Simulation summary

[r²SCAN+rVV10] C11H15NO (space group P-1): hole effective mass at 5° from [101] = 5.4 m0, hole effective mass at 32° from the normal to the bc plane = 11 m0, hole effective mass mh* at 7° from the b* axis = 28 m0
[r²SCAN] Zr2HfCa3N6 (space group C2/m): hole effective mass at 19° from [10−1] = 0.97 m0, hole mass transverse to that direction = 0.42 m0
[r²SCAN+rVV10] Cs3LiTh2S6 (space group C2/m): mh* (∥ b) = 2.2 m0, mh at 5° to [100] = 2.4 m0, mh at 5° to the (001) plane normal = 3.2 m0
[r²SCAN] CaCm2H8 (space group Immm): hole mass along the a-axis = 0.098 m0, mh* (∥ b) = 0.18 m0, effective hole mass along the crystallographic c axis = 30 m0
[r²SCAN] SnNpNa2S4 (space group P2/m): mh at 8° to the (001) plane normal = 0.37 m0, mh* (∥ b) = 1.8 m0, mh at 8° to [100] = 5.5 m0
[r²SCAN] NbSb3O8 (space group Pc): mh* (∥ b) = 2.5 m0, effective mass of holes at 12° to the c-axis = 3.9 m0, hole effective mass at 12° from the normal to the bc plane = 9.9 m0
[r²SCAN] Cu2La2O2TeS (space group P4mm): hole effective mass in the ab plane = 0.50 m0, effective hole mass along the crystallographic c axis = 3.4 m0
[r²SCAN+U] Cr2CuO4H (space group P-6m2): hole effective mass in the ab plane = 2.4 m0
[r²SCAN] SnRhCuSe4 (space group Imma): mh* (∥ b) = 0.76 m0, hole mass along the a-axis = 1.0 m0, effective hole mass along the crystallographic c axis = 1.4 m0
[r²SCAN] PbP2O7 (space group P21): hole effective mass at 8° from the normal to the bc plane = 5.3 m0, mh* (∥ b) = 9.4 m0, effective mass of holes at 8° to the c-axis = 14 m0
[r²SCAN] NpTl5O6 (space group C2/m): mh at 13° to the (001) plane normal = 1.0 m0, mh* (∥ b) = 1.2 m0, mh at 13° to [100] = 1.8 m0
[r²SCAN+rVV10] Tl3ICl2 (space group Immm): mh* (∥ b) = 0.19 m0, hole mass along the a-axis = 0.96 m0, effective hole mass along the crystallographic c axis = 1.2 m0
[r²SCAN] ZrH2Se (space group R3m): hole effective mass in the ab plane = 0.46 m0, effective hole mass along the crystallographic c axis = 1.6 m0
[r²SCAN+rVV10] AgTlKCl3 (space group P21/m): effective mass of holes at 5° to the c-axis = 2.6 m0, mh* (∥ b) = 3.2 m0, hole effective mass at 5° from the normal to the bc plane = 22 m0
[r²SCAN+rVV10] Tl2CaSnCl6 (space group R3): hole effective mass in the ab plane = 2.1 m0, effective hole mass along the crystallographic c axis = 2.8 m0
[r²SCAN+rVV10] NaBNH5 (space group Pbca): hole mass along the a-axis = 2.3 m0, effective hole mass along the crystallographic c axis = 8.2 m0, mh* (∥ b) = 26 m0